Computed values

Calculations on CaCu₂GeSnTe₄ [Cm, #8] with r2SCAN+rVV10 (remark: without LO-TO splitting) yield a highest optical phonon frequency at Γ of 205 cm-1.
Calculations on LiAlTiO4 [Imma] with HSEsol (remark: without LO-TO splitting) yield a highest optical phonon frequency at Γ of 719 cm-1.